Simulation summary

With RPBE//r²SCAN+rVV10, we obtain for the reaction Al* + 3 F* + 2 Hdmae(g) → Al vacancy + AlF(dmae)2(g) + 2 HF(g) (dmae = 2-dimethylaminoethoxide) at a top Al atom (originally bonded to 6 F) on α-AlF3(01-12) at its sixfold site (1.92 nm² cell) (remark: r2SCAN+rVV10 missed its lab check on which materials etch) an overall ΔE per removed atom of 3.16 eV. Calculations on the reaction Zn* + 2 F* + PEt3(g) → Zn vacancy + ZnF2(PEt3)(g) at a top Zn atom (originally bonded to 4 F and 1 O) on fluorinated wurtzite ZnO(10-10), with 11.9 F per nm² (1.34 nm² cell) with HSE06-D3(BJ)//r²SCAN+rVV10 (remark: not checked against measurements; the surface is metastable, as it has a lower form) yield an overall ΔE per removed atom of 1.37 eV. Calculations on the reaction Al* + 3 F* + pyridine(g) → Al vacancy + AlF3(py)(g) (py = pyridine) at a top Al atom (originally bonded to 2 O and 2 F) on F-covered amorphous Al2O3 (7.2 F atoms/nm²) (1.11 nm² cell) with HSE06-D3(BJ)//r²SCAN+rVV10 (remark: not checked against measurements; one patch of a glass that a learned potential made; the surface is metastable, as it has a lower form) yield an overall ΔE per removed atom of 1.28 eV. Calculations on the reaction Co* + 2 Cl* + 2 H(Me2amd)(g) → Co vacancy + Co(Me2amd)2(g) + 2 HCl(g) (Me2amd = N,N'-dimethylacetamidinate) at a top Co atom (originally bonded to 5 Cl) on CoCl2(10-14) surface (1.49 nm² cell) with HSE06-D3(BJ)//r²SCAN+rVV10 (remark: r2SCAN+rVV10 missed its lab check on which materials etch; another spin state is close in energy) yield an overall ΔE per removed atom of 3.98 eV. Calculations on the etch reaction ZrF4(s) + 2 pyridine(g) → ZrF4(py)2(g) (py = pyridine) of bulk crystalline ZrF4 (space group C2/c) with rev-vdW-DF2//r²SCAN+rVV10 (remark: only r2SCAN+rVV10 has a lab check's verdict) yield an overall ΔE per removed atom of -0.02 eV. With rev-vdW-DF2//r²SCAN+rVV10, we obtain for the etch reaction ZnF2(s) + 2 Hhfac(g) → Zn(hfac)2(g) + 2 HF(g) of bulk crystalline ZnF2 (space group P42/mnm) (remark: only r2SCAN+rVV10 has a lab check's verdict; a structure isn't fully relaxed) an overall ΔE per removed atom of 1.16 eV. With HSE06-D3(BJ)//r²SCAN+rVV10, we obtain for the reaction Zn* + 2 Cl* + CH3CN(g) → Zn vacancy + ZnCl2(CH3CN)(g) at a top Zn atom (originally bonded to 4 Cl) on (100) surface of δ-ZnCl2 (1.82 nm² cell) (remark: not checked against measurements) an overall ΔE per removed atom of 1.98 eV. Calculations on the reaction In* + 3 F* + SiI4(g) → In vacancy + InF2I(g) + SiFI3(g) at a top In atom (originally bonded to 3 O and 3 F) on fluorinated bixbyite In2O3(111), with 3.4 F per nm² (1.78 nm² cell) with HSE06-D3(BJ)//r²SCAN+rVV10 (remark: r2SCAN+rVV10 missed its lab check on which materials etch) yield an overall ΔE per removed atom of 4.64 eV.